Crystal, Space group, System, Functional, Remark, Result
4H-carborundum, -, "point defect Al_C, polytype 4H, C h-site, defect charge +1, spin 2S = 2, no carrier-phonon scattering, N_def = 1×10²⁰ cm⁻³, orientational average", PBEsol (partly with r²SCAN force constants) + T-matrix and Boltzmann transport, "the same calculation in r2SCAN missed its lab check on dopants that give free carriers; leaves out scattering by the defect's spin or reorientation; from a small supercell, whose images affect the defect strongly; sensitive to a small gap between the defect's levels", lattice thermal conductivity at 300 K (with only the defect's mass change) 370 W/(m K)
IGZO, R3m, "point defect Ge_In, ordered approximant, 1e20 defects/cc, each with charge +1, excl. free-carrier scattering, directional avg.", HSE06 (partly with r²SCAN force constants) + T-matrix and Boltzmann transport, "the same calculation in r2SCAN missed its lab check on dopants that give free carriers; the defect's scattering is probably a little low; the real, disordered material conducts heat much less well", lattice thermal conductivity at 300 K (with only the defect's force-constant change) 24.0 W/(m K)
β-gallia, C2/m, "point defect Hf_Ga, octahedrally coordinated Ga site, charge state +1, 1×10²⁰ defects per cm³, excluding scattering by free carriers, lattice constants a > c > b", PBEsol (partly with r²SCAN force constants) + T-matrix and Boltzmann transport, the same calculation in r2SCAN missed its lab check on dopants that give free carriers; the defect's scattering is probably a little low, lattice thermal conductivity at 300 K (along a) 10.1 W/(m K); lattice thermal conductivity at 300 K (along b) 16.8 W/(m K); lattice thermal conductivity at 300 K (perpendicular to a and b) 12.9 W/(m K)
diamond (carbon), -, "point defect H_i, q = -1, without phonon-carrier scattering", r²SCAN + T-matrix and Boltzmann transport, this method missed its lab check on dopants that give free carriers, lattice thermal conductivity at 300 K (1e17 defects/cm³) 2340 W/(m K); lattice thermal conductivity at 300 K (1e18 defects/cm³) 2290 W/(m K); lattice thermal conductivity at 300 K (1e19 defects/cm³) 1950 W/(m K); lattice thermal conductivity at 300 K (1e20 defects/cm³) 1080 W/(m K); lattice thermal conductivity at 300 K (1e21 defects/cm³) 422 W/(m K)